According to DFT-PBEsol, Au diffusion along the Cu(111)/Ti-terminated TiN(111) coincidence interface (4:3 supercell match, relative rotation 30°, with the strain (-2.4% and -2.4%) applied to TiN) (remark: the same calculation in r2SCAN missed its lab check; an idealized interface; may depend on the cell's width) has a migration barrier of the Au interstitial or interstitialcy (along [-101]) of 0.95 eV and a migration barrier of the Au interstitial or interstitialcy (along [1-21]) of 0.95 eV.